Compound  Space group  System  Functional  Remark  Result
AlN:Zn,Ti (8.33 and 8.33 cat%, respectively), layered hexagonal structure with the layers fixed flat  -  0 GPa, Al$_{40}$Zn$_{4}$Ti$_{4}$N$_{48}$ quasirandom supercell, single configuration  r2SCAN+rVV10  -  effective coordination number of N 4.6; average first-shell bond length of N 1.956 angstrom
hydroxylated β-Ga$_{2}$O$_{3}$(010) with 5.8 terminal and 5.8 bridging OH/nm²  -  reaction O-H* + Si2Cl6 → O-Si(SiCl3)Cl2* + HCl (first ligand exchange; SiCl3 = trichlorosilyl), 1.37 nm² surface cell  transition-state theory on r2SCAN+rVV10  this method missed its lab check on barriers; a lower path may exist  common logarithm of the rate constant in s⁻¹ for the adsorbed reactant to cross the barrier at 100 °C 11.5; common logarithm of the rate constant in s⁻¹ for the adsorbed reactant to cross the barrier at 200 °C 11.7; common logarithm of the rate constant in s⁻¹ for the adsorbed reactant to cross the barrier at 300 °C 11.8; common logarithm of the rate constant in s⁻¹ for the adsorbed reactant to cross the barrier at 400 °C 11.9
amorphous Si3N4  -  reaction Si-N + H2S → Si-SH + H-N of one molecule with one Si-N bond, at one 1.81 Å bond picked as typical, with the attacked Si bonded to 4 N, and the leaving N to 3 Si at angles of 114° and 125° to the bond  r2SCAN on r2SCAN+rVV10 geometries  barely checked against measurements; a learned potential made the glass; other bonds change too; probably about 0.2 eV too low, to judge by coupled cluster on molecules; the highest of 2 saddles; includes the molecule's move from another atom, where it may react more easily; a higher saddle may lie on the way  E$_{act}$ with respect to the molecule's most favorable state next to the bond 1.01 eV
NiSi  Pnma  (110) surface, outer planes as cut: Ni2/Si/Si/Ni at depths of 0.0/0.5/0.9/1.4 Å, axes: 5.2 × 3.4 × 5.6 Å  rev-vdW-DF2  not checked against measurements  surface energy σ (at mid-range chemical potentials) 2.4 J m⁻²; surface energy σ (Si-poor limit) 2.3 J m⁻²; surface energy σ (Si-rich limit) 2.4 J m⁻²
reaction AlH3(N(CH3)3)* → AlH3* + N(CH3)3* on Ru(0001) precovered with 13.8 Al per nm²  -  surface cell area 1.02 nm²  r2SCAN+rVV10//rev-vdW-DF2  the same calculation in rev-vdW-DF2 missed its lab check on clean surfaces' barriers; the surface itself rearranges; no saddle, as the path falls straight to the products; the top lies below the separated reactants or products  apparent barrier along the proposed path, referenced to the gas-phase reactant -1.63 eV
perovskite SrTiO3  -  (110) film clamped to the lattice of SrNbO3, space group Cc, pseudocubic axes a ≤ b, single domain at 0 K and fixed strain  r2SCAN+rVV10 with PBEsol's Born charges and ε∞  this method missed its lab check; the cell is polar, so this may be a frozen ferroelectric's response; omits the quantum motion that keeps real SrTiO3 non-polar  minimum principal static relative permittivity 40.6; middle principal value of the diagonalised static permittivity tensor 75.6; static relative permittivity ε$_{r}$ (maximum principal value) 121
the reactant complex of the gas-phase protolysis RhCl3 + HI → RhCl2I + HCl  -  singlet  r2SCAN-D4//ωB97X-D3(BJ)  not checked against measurements; a ground state's spin is unsure  ΔH_298 with respect to the isolated reactants -54.0 kJ/mol
interstitial F in a stack of amorphous SiO2 between W(110) electrodes with 1.8 more O per nm²  -  1.6 Å from the electrode's outer plane at interface 1, 8.8×10¹³ per cm²  HSE06 hybrid DFT  one site in one model  number of electrons transferred from the defect to the electrode (Bader) -0.68; fluorine Bader charge -0.76 e